First-principles data

Task: estimate the r2SCAN with semicore states result for an In atom (bonded to 6 O at 2.14 to 2.21 Å) in amorphous In-Ga mixed oxide with a molar In-to-Ga ratio of 2:1 (pristine, quenched model 2) (remark: such values missed their lab check, which had only other elements; a learned potential made the glass).
Answer: C_Q (e²qQ/h) of ¹¹⁵In -100 MHz

Q: What does optB88-vdW//rev-vdW-DF2 give for CH3CH(CH3)OH* on Rh(111) (remark: the same calculation in rev-vdW-DF2 missed its lab check)?
A: The adsorption energy E_ads (negative = bound) is -0.90 eV and the formation energy w.r.t. CH4(g) + H2O(g) + H2(g) is 1.22 eV.

Task: estimate the B2GP-PLYP-D3(BJ)//ωB97X-D3(BJ) result for gaseous Ru(NMe2)3⁻ (singlet, anion of: tris(dimethylamido)ruthenium).
Answer: S–T gap E_triplet − E_singlet (without ZPVE) 0.90 eV

Q: What does r2SCAN on r2SCAN+rVV10 geometries give for a B atom (in B2H5; bonded to 3 H and B, and to 2 Ru of the surface) of reacted B2H6 (split into B2H5 (on Ru) and H (on Ru)) on clean (0001) surface of ruthenium (0.99 nm⁻² coverage) (remark: other products may be lower)?
A: The ground-state partial charge on B from Bader analysis is 1.16 e, the q_Bader(B) with the core hole (hole charge included) is -0.37 e and the increase in the adsorbate's Bader electron population with the core hole (an overestimate of the charge transfer) is 0.99.

Q: What does r2SCAN+rVV10 give for one CO molecule in porous low-k organosilicate glass (SiCOH) with two methyl groups per three Si atoms (simulated as Si27C18O45H54) (at rest in the deepest energy well of a single cell, centered 2.81 Å from the closest atom of the undisturbed matrix, with a closest contact of 2.84 Å between C and H) (remark: the glass is a bond-switching model)?
A: The molecular Bader charge is -0.01 e, the bond distance within the molecule is 1.137 angstrom, the Δr_max of the host atoms is 0.17 angstrom and the E_strain (glass) is 0.01 eV.

Task: estimate the DFT-r2SCAN result for rhombohedral indium gallium zinc oxide (ZnInGaO4) (R3m, #160) (assuming an ordered atomic arrangement).
Answer: minimum principal value of the onsite force-constant tensor Φii of the zinc atom 10.4 eV/Å², intermediate principal value of the onsite force-constant tensor Φii of the zinc atom 10.4 eV/Å² and on-site spring constant k_max of zinc in the direction of greatest stiffness 11.1 eV/Å²

Task: estimate the B2GP-PLYP-D3(BJ)//ωB97X-D3(BJ) result for the gas-phase ion-pair formation e⁻ + SnCl4(py) → SnCl3(py)⁺ + Cl⁻ + e⁻ (py: pyridine) (remark: not checked against measurements).
Answer: thermodynamic threshold energy at 0 K 6.20 eV

Task: estimate the PBE0-D3(BJ)//ωB97X-D3(BJ) result for the gas-phase electron-impact dissociative ionization e + LaBr3 → LaBr2⁺ + Br + 2e (remark: not checked against measurements).
Answer: thermodynamic threshold energy at 0 K 10.57 eV